DFT results

AgCoMo6 [Pm-3], +1.6% (001) biaxial strain by PBEsol => density of electronic states g(E) within roughly 0.2 eV on either side of the Fermi level 1.144 states/eV per atom, spin polarization around the Fermi energy -21.49 %, largest atomic spin magnetic moment 0.930 μB, E(ε) − E(0) 11.54 meV atom⁻¹, mean in-plane normal stress in the tension-positive convention 7.554 GPa
Hg2GaAlS4 [I-4], on the lattice of Au2GaAlS4 by PBE => density of electronic states g(E) within roughly 0.2 eV on either side of the Fermi level 0.548 states/eV per atom
cubic MoCaO3 by PBEsol => density of electronic states g(E) within roughly 0.2 eV on either side of the Fermi level 0.348 states/eV per atom
MnWF6 [R-3], -1.6% biaxial strain in the (0001) plane by PW91 => density of electronic states g(E) within roughly 0.2 eV on either side of the Fermi level 0.841 states/eV per atom, spin polarization around the Fermi energy -100 %, largest atomic spin magnetic moment 4.564 μB
NbTaC2 [P-6m2], -2.4% (0001) biaxial strain by PBEsol => density of electronic states g(E) within roughly 0.2 eV on either side of the Fermi level 0.722 states/eV per atom, avg. Fermi velocity vF 3.787 10⁵ m/s
K2TaVS6 [P4/mmm] by LDA (remark: doubtful) => density of electronic states g(E) within roughly 0.2 eV on either side of the Fermi level 0.592 states/eV per atom
VSiCSn [P3m1] by MS2 => density of electronic states g(E) within roughly 0.2 eV on either side of the Fermi level 0.330 states/eV per atom, avg. Fermi velocity vF 3.672 10⁵ m/s, spin polarization around the Fermi energy 36.00 %, largest atomic spin magnetic moment 2.521 μB
WHfSiGe [Pmmm] by r2SCAN => density of electronic states g(E) within roughly 0.2 eV on either side of the Fermi level 0.523 states/eV per atom, avg. Fermi velocity vF 5.667 10⁵ m/s
Re2AgZn [P4/mmm] by r2SCAN => density of electronic states g(E) within roughly 0.2 eV on either side of the Fermi level 0.717 states/eV per atom, avg. Fermi velocity vF 5.481 10⁵ m/s
WC-type VN [P-6m2] by LDA (VWN) (remark: doubtful) => density of electronic states g(E) within roughly 0.2 eV on either side of the Fermi level 0.168 states/eV per atom
bcc Ag by LDA => density of electronic states g(E) within roughly 0.2 eV on either side of the Fermi level 0.267 states/eV per atom, avg. Fermi velocity vF 14.14 10⁵ m/s, c11 141.4 GPa, c12 147.3 GPa, c44 86.52 GPa
WMo3N4 [C2/m] by optB88-vdW => density of electronic states g(E) within roughly 0.2 eV on either side of the Fermi level 0.440 states/eV per atom
W2MoTa [F-43m], using the TaNbW2 cell parameters by LDA => density of electronic states g(E) within roughly 0.2 eV on either side of the Fermi level 0.440 states/eV per atom, avg. Fermi velocity vF 7.420 10⁵ m/s
TiTaSi2 [Immm], +3% biaxial strain in the (010) plane, other dimensions held by LDA => density of electronic states g(E) within roughly 0.2 eV on either side of the Fermi level 0.551 states/eV per atom, avg. Fermi velocity vF 5.136 10⁵ m/s
Pd by PBEsol => density of electronic states g(E) within roughly 0.2 eV on either side of the Fermi level 2.126 states/eV per atom, avg. Fermi velocity vF 2.942 10⁵ m/s, G_VRH 53.15 GPa, aggregate Young's modulus Y (VRH) 146.7 GPa, c11 245.1 GPa, c12 183.5 GPa; vs experiment: shear modulus 44 GPa (fcc), Young's modulus 112 GPa, C11 222.13 GPa (single crystal, 293 K, ultrasonic), C12 174.15 GPa (single crystal, 220 K)
Pb3Sn2Si3 [P3m1] by optB86b-vdW => density of electronic states g(E) within roughly 0.2 eV on either side of the Fermi level 0.451 states/eV per atom
Al2PSb [P4/mmm] by optB88-vdW => density of electronic states g(E) within roughly 0.2 eV on either side of the Fermi level 0.558 states/eV per atom
AuNa3 [Fm-3m] by LDA+SOC => density of electronic states g(E) within roughly 0.2 eV on either side of the Fermi level 0.286 states/eV per atom, avg. Fermi velocity vF 7.780 10⁵ m/s
zinc-blende BiGa, under uniaxial strain of -1.6% in the [001] direction by r2SCAN (remark: doubtful: the k-mesh, or the interpolation on it, may be too coarse) => density of electronic states g(E) within roughly 0.2 eV on either side of the Fermi level 0.065 states/eV per atom
MoTi [Cmmm], under uniaxial strain of -0.5% in the [010] direction by PW91+SOC => density of electronic states g(E) within roughly 0.2 eV on either side of the Fermi level 1.225 states/eV per atom, avg. Fermi velocity vF 4.305 10⁵ m/s
MnCdTe2 [P-3m1] by r2SCAN (remark: not the ground state) => density of electronic states g(E) within roughly 0.2 eV on either side of the Fermi level 0.069 states/eV per atom, spin polarization around the Fermi energy 91.63 %, largest atomic spin magnetic moment 4.409 μB
Ag2PdSiO4 [I-4m2] by PBEsol => density of electronic states g(E) within roughly 0.2 eV on either side of the Fermi level 0.324 states/eV per atom
Ni2Pd2SiGe3 [Pm], +3.6% (001) biaxial strain by PBEsol => density of electronic states g(E) within roughly 0.2 eV on either side of the Fermi level 0.298 states/eV per atom, E(ε) − E(0) 19.00 meV atom⁻¹, mean in-plane normal stress in the tension-positive convention 5.482 GPa
ZrTaCN [P4/mmm], +1.6% uniaxial strain along [001] by PBEsol => density of electronic states g(E) within roughly 0.2 eV on either side of the Fermi level 0.332 states/eV per atom, avg. Fermi velocity vF 8.593 10⁵ m/s, E(ε) − E(0) 4.709 meV atom⁻¹, uniaxial normal stress (compression negative) 8.669 GPa